According to r2SCAN on HSE06 geometries, Sc on Si's site next to interstitial F in 4H-SiC (P63mc) (4H polytype, charge +1, spin 1/2, on the quasi-cubic site of Si, about Cs symmetry, nucleus: C with 4 Si at 1.87 to 1.90 Å, 2.75 Å from the atom with the most spin, mean of 2 alike) (remark: in a test radical the isotropic part was over 25% off the all-electron value) has an isotropic ¹³C hyperfine coupling a of 16.1 MHz and an axial ¹³C hyperfine coupling b (A∥ = a + 2b) of 6.54 MHz.

According to HSE06, Nb at a substitutional site (Nb_C) in C (Fd-3m, cubic) (charge -1, spin 1, about Td symmetry, nucleus: C with 4 C at 1.52 to 1.54 Å, 5.07 Å from the atom with the most spin, mean of 12 alike) has an isotropic ¹³C hyperfine coupling a of 1.37 MHz, an axial ¹³C hyperfine coupling b (A∥ = a + 2b) of 0.10 MHz and a net spin on the atom (in its Voronoi cell) of 0.001 electrons.